DFT results

LaHI2 in P6_3/mmc, No. 194 by optB88-vdW (remark: without LO-TO splitting) => top optical phonon 882 cm⁻¹
BaGe2F6 in Immm, No. 71 by PET-MAD-S 1.6 (machine-learned potential) => energy of formation -2.69 eV per atom
Ge2Sn in P4/nmm, No. 129, at the lattice parameters of Ni2Sn by LDA => density of states within about 0.2 eV of the Fermi level 0.374 states/eV per atom
Na2Al2P2S in C2/m by PET-OMat-S (machine-learned potential) (remark: without LO-TO splitting) => top optical phonon 430 cm⁻¹
NiB in Cmcm by GGA-PBEsol => density of states within about 0.2 eV of the Fermi level 0.282 states/eV per atom, mean Fermi velocity 4.839 10⁵ m/s, shear modulus (Hill average) 117.2 GPa, Young's modulus (Hill average) 308.9 GPa, Poisson's ratio (Hill average) 0.318, longitudinal speed of sound in a polycrystal 7.727 km/s
ordered ZnS0.5Te0.5 in R3m, No. 160 by r²SCAN => volume 23.9 Å³ per atom
CdBe3S3Se in Pmm2, +3% uniaxial strain along [100] by LDA => lowest optical phonon at the zone centre (negative if imaginary) 70.94 cm⁻¹
Al2STe2 in Imm2 by SCAN => computed smallest direct gap 2.840 eV